Simulation summary

Au$_{9}$InSn$_{2}$ (space group P$\bar{6}$m2), +1.5% biaxial strain in the (0001) plane | DFT-r2SCAN | lattice parameter along the a axis: 3.646 angstrom | lattice constant c: 21.91 angstrom | crystallographic density D$_{x}$: 13.99 g/cm3 | mean nearest-neighbour distance: 2.781 angstrom | distance from tin to the closest atom in its first coordination shell: 2.801 angstrom | distance from Sn to its farthest first-shell neighbor: 2.805 angstrom
HfTa$_{2}$TiO$_{8}$ (space group P2/m), at 7.5 GPa | DFT-r2SCAN | lattice parameter along the a axis: 4.736 angstrom | b-axis lattice constant: 3.072 angstrom | lattice constant c: 9.421 angstrom | crystallographic density D$_{x}$: 8.679 g/cm3 | mean nearest-neighbour distance: 1.992 angstrom